{"compound": "MnCoAl12", "space_group": "Amm2", "system": "V(Al) (q = 0) center (next to 10 Al and 1 Mn), 42-atom cell", "method": "HSE06", "DOS within ~0.4 eV of E_F [states/eV per atom]": 0.234}
{"compound": "CuNi2GeO6", "space_group": "R3", "method": "AM05", "DOS within ~0.4 eV of E_F [states/eV per atom]": 0.545, "degree of spin polarisation around E_F [%]": -25.34, "largest atomic spin magnetic moment [μB]": 1.212}
{"compound": "MoAl5", "space_group": "P6322", "method": "PBEsol", "DOS within ~0.4 eV of E_F [states/eV per atom]": 0.201}
{"compound": "L10 TaIr", "method": "mBEEF", "DOS within ~0.4 eV of E_F [states/eV per atom]": 0.726}
{"compound": "Mg2Ru2P", "space_group": "C2/m", "system": "H(i) (q = 0) center, 30-atom cell", "method": "HSE06", "DOS within ~0.4 eV of E_F [states/eV per atom]": 0.242}
{"compound": "Ba2Ag3Al4Sn", "space_group": "C222", "system": "In(Al) center (site 3 of 3), 1 in 12", "method": "r2SCAN", "DOS within ~0.4 eV of E_F [states/eV per atom]": 0.489}
{"compound": "SrPd2Zn", "space_group": "C2/m", "system": "V(Pd) (q = 0) center, 36-atom cell", "method": "HSE06", "DOS within ~0.4 eV of E_F [states/eV per atom]": 0.285}
{"compound": "Al3N2As", "space_group": "P3m1", "method": "rev-vdW-DF2", "DOS within ~0.4 eV of E_F [states/eV per atom]": 0.125}